According to LDA, InSe in P6_3mc (remark: doubtful) has an average v_F of 4.560 10⁵ m/s.
At the PBE level, CaHgSn2 in P4/mmm (remark: doubtful) shows an average v_F of 6.618 10⁵ m/s.
According to PBE, AuInTe2 in P3m1 (remark: doubtful) has an average v_F of 3.412 10⁵ m/s.
According to WC, AgMg in R-3m (remark: doubtful) has an average v_F of 11.19 10⁵ m/s.
According to r2SCAN, CsCl-type RhMg (remark: doubtful) has an average v_F of 7.442 10⁵ m/s.
At the PBEsol level, AuZn3 in Pm-3m (with the lattice vectors of AuCu3) shows an average v_F of 13.86 10⁵ m/s.
At the PBEsol level, B2 TiCu in Pm-3m (P4/mmm starting geometry) shows an average v_F of 1.914 10⁵ m/s and a largest single-site spin moment (m_max) of 0.000 μB.
According to PBE, BaAs2 in P6/mmm (remark: doubtful) has an average v_F of 3.871 10⁵ m/s.
According to r2SCAN, CoFe in P21/m (remark: doubtful) has an average v_F of 4.780 10⁵ m/s.
According to r2SCAN, PdAu2Cu in P3m1 (under 8 GPa) (remark: doubtful) has an average v_F of 8.475 10⁵ m/s.
At the optB88-vdW level, YHg in Pm-3m shows an average v_F of 3.147 10⁵ m/s.
According to PBE+D3, Ag2CuAl in P3m1 (remark: doubtful) has an average v_F of 9.422 10⁵ m/s.